Within r2SCAN, harmonic, ScAg2In4 [P4/mmm] (element: Ag, at: R) is found to have a lowest optical phonon at Γ (negative if imaginary) by r2SCAN of 51 cm⁻¹, a highest phonon at Γ without the LO shift by r2SCAN of 210 cm⁻¹, a lowest phonon among the waves that double the cell (negative if imaginary) by r2SCAN of 33 cm⁻¹, a most imaginary phonon (negative, or 0 if there is none) by r2SCAN of 0 cm⁻¹, a top of the phonon spectrum by r2SCAN of 234 cm⁻¹ and a mean phonon frequency by r2SCAN of 109 cm⁻¹.

YAgSb2 [P4/nmm] was studied in r2SCAN, harmonic, where its lowest optical phonon at Γ (negative if imaginary) by r2SCAN equals 55 cm⁻¹, its highest phonon at Γ without the LO shift by r2SCAN equals 156 cm⁻¹, its lowest phonon among the waves that double the cell (negative if imaginary) by r2SCAN equals 30 cm⁻¹, its most imaginary phonon (negative, or 0 if there is none) by r2SCAN equals 0 cm⁻¹, its top of the phonon spectrum by r2SCAN equals 161 cm⁻¹ and its mean phonon frequency by r2SCAN equals 106 cm⁻¹.

trigonal O₉Ta₂Zn₄ [P3̄c1] (element: Zn) was studied in r2SCAN, harmonic, where its lowest optical phonon at Γ (negative if imaginary) by r2SCAN equals 56 cm⁻¹, its highest phonon at Γ without the LO shift by r2SCAN equals 815 cm⁻¹, its lowest phonon among the waves that double the cell (negative if imaginary) by r2SCAN equals 28 cm⁻¹, its most imaginary phonon (negative, or 0 if there is none) by r2SCAN equals 0 cm⁻¹, its top of the phonon spectrum by r2SCAN equals 815 cm⁻¹ and its mean phonon frequency by r2SCAN equals 334 cm⁻¹.

rhombohedral CPbTh₂ [R3̄m] (element: Pb) was studied in r2SCAN, harmonic, where its lowest optical phonon at Γ (negative if imaginary) by r2SCAN equals 49 cm⁻¹, its highest phonon at Γ without the LO shift by r2SCAN equals 382 cm⁻¹, its lowest phonon among the waves that double the cell (negative if imaginary) by r2SCAN equals 28 cm⁻¹, its most imaginary phonon (negative, or 0 if there is none) by r2SCAN equals 0 cm⁻¹, its top of the phonon spectrum by r2SCAN equals 397 cm⁻¹ and its mean phonon frequency by r2SCAN equals 154 cm⁻¹.

Within r2SCAN, harmonic, CaCu4P2 [P21/c] is found to have a lowest optical phonon at Γ (negative if imaginary) by r2SCAN of 73 cm⁻¹, a highest phonon at Γ without the LO shift by r2SCAN of 329 cm⁻¹, a lowest phonon among the waves that double the cell (negative if imaginary) by r2SCAN of 25 cm⁻¹, a most imaginary phonon (negative, or 0 if there is none) by r2SCAN of 0 cm⁻¹, a top of the phonon spectrum by r2SCAN of 347 cm⁻¹ and a mean phonon frequency by r2SCAN of 179 cm⁻¹.

Within r2SCAN+rVV10, harmonic, Bi8S3 [R-3m] is found to have a lowest optical phonon at Γ (negative if imaginary) by r2SCAN of 18 cm⁻¹, a highest phonon at Γ without the LO shift by r2SCAN of 237 cm⁻¹, a lowest phonon among the waves that double the cell (negative if imaginary) by r2SCAN of -43 cm⁻¹, a most imaginary phonon (negative, or 0 if there is none) by r2SCAN of -43 cm⁻¹ and a top of the phonon spectrum by r2SCAN of 237 cm⁻¹.

Within r2SCAN+rVV10, harmonic, cubic Ga₃Te₄ [P4̄3m] is found to have a lowest optical phonon at Γ (negative if imaginary) by r2SCAN of 46 cm⁻¹, a highest phonon at Γ without the LO shift by r2SCAN of 199 cm⁻¹, a lowest phonon among the waves that double the cell (negative if imaginary) by r2SCAN of 29 cm⁻¹, a most imaginary phonon (negative, or 0 if there is none) by r2SCAN of 0 cm⁻¹, a top of the phonon spectrum by r2SCAN of 199 cm⁻¹ and a mean phonon frequency by r2SCAN of 111 cm⁻¹.

hexagonal Al₉BCaO₁₈Ti [P6₃/m] (element: Ca) was studied in r2SCAN, harmonic, where its lowest optical phonon at Γ (negative if imaginary) by r2SCAN equals 17 cm⁻¹, its highest phonon at Γ without the LO shift by r2SCAN equals 1342 cm⁻¹, its lowest phonon among the waves that double the cell (negative if imaginary) by r2SCAN equals 28 cm⁻¹, its most imaginary phonon (negative, or 0 if there is none) by r2SCAN equals 0 cm⁻¹, its top of the phonon spectrum by r2SCAN equals 1364 cm⁻¹ and its mean phonon frequency by r2SCAN equals 496 cm⁻¹.